{"compound": "H2NiO2", "space_group": "P-3m1", "system": "Cr substituting for Ni, 1 in 9", "method": "rev-vdW-DF2", "net magnetic moment of the simulation cell (spin only) [μ_B]": 18, "highest spin moment of any atom [μ_B]": 2.837}
{"compound": "As1 Li3", "space_group": "P6/mmm, no. 191", "system": "(11-20) surface, 9.0 Å film", "method": "HSE06@PBE", "IP [eV]": 4.49}